HfSiO4 [I41/amd, tetragonal], Si-P pair (Si_Hf–P_Si), charge -1, atom: P with 4 O at 1.50 to 1.56 Å, part of the defect
functional: PBEsol ΔSCF on r2SCAN geometries
remark: such values missed their lab check, which had only other elements
core-level P 2p binding-energy shift (relative to P on Si's site at charge +1): -1.06 eV